| Crystal | Case | Theory | Remark | Result |
|---|---|---|---|---|
| m-HfO2(-111) surface, modified from bare by replacing O with 2 Cl (0.8 nm⁻²) | recoil ejection of HfCl from the surface, outward-normal kick to the whole HfCl group incl. shared ligands, 5 Hf-O, 1 Hf-Cl and 1 Cl-Hf bonds to the surface, Hf 1.77 Å below the highest atom, 1.31 nm² cell, 0 K, one trajectory, 19.6 eV recoil, departing fragment = kicked atoms plus ligands that stayed on them, minus any that broke away | r2SCAN molecular dynamics | may be off, as the trajectory didn't conserve energy well | retarding force on the leaving fragment at 150.36 fs -7.70 eV/Å; retarding force on the leaving fragment at 199.95 fs -0.80 eV/Å; retarding force on the leaving fragment at 243.04 fs 1.29 eV/Å; retarding force on the leaving fragment at 290.26 fs 3.32 eV/Å; retarding force on the leaving fragment at 348.41 fs -10.23 eV/Å |
| restructured form of amorphous InGaZnO4 with OH, subsequently with OH swapped for Cl at 3.4/nm² | recoil ejection of Zn from the surface, kick along the outward normal to the Zn atom, which has 3 Zn-O and 1 Zn-Cl bonds to the surface and lies 1.79 Å below the highest atom, 1.16 nm² cell at 0 K, one trajectory after a recoil of 14.59 eV, the departing fragment being the kicked atoms with any ligands that hung on them, less any that have broken away | r2SCAN molecular dynamics | a learned potential made the glass | retarding force on the leaving fragment at 8.22 fs 2.70 eV/Å; retarding force on the leaving fragment at 16.91 fs 3.04 eV/Å; retarding force on the leaving fragment at 24.41 fs 2.37 eV/Å; retarding force on the leaving fragment at 33.41 fs 2.67 eV/Å; retarding force on the leaving fragment at 43.91 fs 3.41 eV/Å; retarding force on the leaving fragment at 54.41 fs 3.47 eV/Å |
| H-passivated Si(100)-2×1 (one H on every dimer atom) after an uptake of 2.5 HF/nm² | recoil ejection of F from the surface, kick along the outward normal to the F atom, which has 1 F-Si bond to the surface and is outermost, 1.18 nm² cell at 0 K, one trajectory after a recoil of 5.077 eV, the departing fragment being the kicked atoms with any ligands that hung on them, less any that have broken away | r2SCAN molecular dynamics | may be off, as the trajectory didn't conserve energy well | retarding force on the leaving fragment at 7.81 fs 3.65 eV/Å; retarding force on the leaving fragment at 16.73 fs 4.04 eV/Å; retarding force on the leaving fragment at 51.23 fs -8.42 eV/Å; retarding force on the leaving fragment at 67.73 fs 3.78 eV/Å; retarding force on the leaving fragment at 148.73 fs 0.25 eV/Å; retarding force on the leaving fragment at 282.23 fs 3.17 eV/Å |
| initially bare Al(110), then modified (added Br: 8.9 per nm²) | recoil ejection of AlBr2 from the surface, kick along the outward normal to the group AlBr2 as a whole, which has 2 Al-Br bonds to the surface and whose Al lies 1.16 Å below the highest atom, 0.90 nm² cell at 0 K, one trajectory after a recoil of 2.983 eV, the departing fragment being the kicked atoms with any ligands that hung on them, less any that have broken away | r2SCAN molecular dynamics | - | retarding force on the leaving fragment at 31.23 fs 1.97 eV/Å; retarding force on the leaving fragment at 66.3 fs 2.29 eV/Å; retarding force on the leaving fragment at 128.63 fs 0.60 eV/Å |
| wurtzite ZnO(10-10), initially bare, with O replaced by 2 F at 4.5 per nm² | recoil ejection of ZnF from the surface, outward-normal kick to the whole ZnF group incl. shared ligands, 1 Zn-O, 4 Zn-F and 1 F-Zn bonds to the surface, Zn 0.88 Å below the highest atom, 1.34 nm² cell, 0 K, one trajectory, 7.219 eV recoil, departing fragment = kicked atoms plus ligands that stayed on them, minus any that broke away | r2SCAN molecular dynamics | may be off, as the trajectory didn't conserve energy well | retarding force on the leaving fragment at 14.16 fs 2.06 eV/Å; retarding force on the leaving fragment at 27.95 fs 1.77 eV/Å; retarding force on the leaving fragment at 42.36 fs 2.16 eV/Å; retarding force on the leaving fragment at 58.47 fs 2.69 eV/Å; retarding force on the leaving fragment at 79.42 fs 1.25 eV/Å; retarding force on the leaving fragment at 100.42 fs 1.34 eV/Å |